CaS4Sc2(302) surface (Pnma, #62) was studied in r2SCAN, where its surface energy equals 0.75 J/m^2.
Within r2SCAN, BrI2K3(21-32) surface (P-3m1, #164) is found to have a surface energy of 0.18 J/m^2.
Within r2SCAN+U, O6Sc3V (Ia-3, #206) is found to have a formation energy of -3.58 eV per atom.
CdCu2Se3SnTe (Cm, #8) was studied in r2SCAN+rVV10, where its G equals 21 GPa and its Young's modulus (Y) equals 56 GPa.
Within HSE06, NdO6Pa2 (P-3m1, #164) (remark: 4f moments left out; the magnetic order is undecided) is found to have a net magnetic moment μ of 0.11 μB/atom.
Within RPBE, Al3Co3Si4(111) surface (Im-3m, #229) is found to have a H adsorption energy (RPBE) of -0.257 eV, an E_ads of CO (RPBE) of -1.64 eV and a RPBE-calculated ΔE_ads(H) − ΔE_ads(CO) of 1.38 eV.
Within r2SCAN, InNb12Sn3 (Pmmm, #47) is found to have an average volume per atom of 18.7 Å3/atom.
Within derived from HSE06, and from the study of doping limits (r2SCAN, against HSE06's band edges), chalcopyrite CdSnP2 (I-42d) is found to have a separation of the n-type and p-type Fermi-level pinning energies of 1.38 eV.
Within HSE06, AgTaS3 (Cmcm) is found to have a calculated band gap of 0.39 eV.
Within HSE06, Br6FeIr (P-31c, #163) is found to have a calculated band gap of 1.90 eV.
Within r2SCAN, Er4S3 (R-3m, #166) is found to have an average volume per atom of 22.1 Å3/atom.
scheelite-type DyNaO8W2 (I-4, #82) was studied in HSE06 (remark: 4f levels left out), where its calculated minimum vertical gap between the valence and conduction bands equals 5.44 eV.
Within r2SCAN+rVV10, AlCl4Sb2Se2 (P-1, #2) is found to have a formation energy of -1.10 eV per atom.
Within r2SCAN, orthorhombic Bi2CaO9Ta2 is found to have a volumetric mass density of 8.55 g/cm^3, a formation energy with respect to competing phases of -25 meV/atom and a cohesive energy of 6.04 eV per atom.
HgC4N2H14Cl4 (P21/c) was studied in HSE06, where its calculated band gap equals 3.41 eV.
Within r2SCAN, against HSE06's band edges, H at an interstitial site in As2BaGa2 (P2_1/c, #14) is found to have a formation energy of H_i⁺ at the VBM of 0.56 eV.